First-principles data

We ran PET-MAD-S 1.6 (machine-learned potential) on Al5As2Sb3 [R3m] and found that its softest optical mode frequency at q = 0 (negative if unstable) is 40.82 cm^-1.

We ran MACE-MPA-0 (machine-learned potential) on Sn4GePb3 [P3m1] and found that its softest optical mode frequency at q = 0 (negative if unstable) is 18.00 cm^-1.

We ran rVV10 on C8H10 [Pbca] ((100) in-plane biaxial strain of -4.5%, no out-of-plane cell relaxation) and found that its softest optical mode frequency at q = 0 (negative if unstable) is 16.53 cm^-1.

When Li2SiSe3 [Cc] is calculated with PBEsol, the softest optical mode frequency at q = 0 (negative if unstable) is 52.28 cm^-1, the orientationally averaged electronic relative permittivity εr,∞ is 5.325 and the n_avg (long-wavelength limit, mean over directions) is 2.308.

We ran PBEsol on Ga2K2As3 [P21/c] (uniaxial [100] strain of +0.75%) and found that its softest optical mode frequency at q = 0 (negative if unstable) is 27.41 cm^-1.

When Y3P2Bi [P-3m1] is calculated with PET-OMat-S (machine-learned potential), the softest optical mode frequency at q = 0 (negative if unstable) is 43.45 cm^-1.

When Ba2CN2H2 [P-3m1] is calculated with PET-OMat-S (machine-learned potential), the softest optical mode frequency at q = 0 (negative if unstable) is 35.70 cm^-1.

When Ta5Ti2 [R-3m] is calculated with EAM (force field), the softest optical mode frequency at q = 0 (negative if unstable) is 85.42 cm^-1.

When Ni2Cu4Au [P-1] is calculated with PBEsol, the softest optical mode frequency at q = 0 (negative if unstable) is 118.6 cm^-1.

We ran SevenNet-0 (machine-learned potential) on Ba2C2Br [C2/c] (remark: doubtful: it relaxed to a cell whose proportions differ from the given one's by over 8%) and found that its softest optical mode frequency at q = 0 (negative if unstable) is 55.69 cm^-1.

When BiAgSiSe4 [I-4] is calculated with PBEsol, the softest optical mode frequency at q = 0 (negative if unstable) is 31.79 cm^-1.

We ran PBEsol on In4Al2P3As3 [P3m1] and found that its softest optical mode frequency at q = 0 (negative if unstable) is 31.03 cm^-1.

We ran MACE-MPA-0 (machine-learned potential) on Rh4HfLa2Ge3 [P-4m2] and found that its softest optical mode frequency at q = 0 (negative if unstable) is 46.68 cm^-1.

We ran r²SCAN on AlAg2Ti [P4/mmm] and found that its softest optical mode frequency at q = 0 (negative if unstable) is 88.86 cm^-1.

When SnLa2SrO6 [R-3] is calculated with LDA, the softest optical mode frequency at q = 0 (negative if unstable) is 117.6 cm^-1.

We ran MACE-MPA-0 (machine-learned potential) on CoIr4 [R-3m] and found that its softest optical mode frequency at q = 0 (negative if unstable) is 68.95 cm^-1.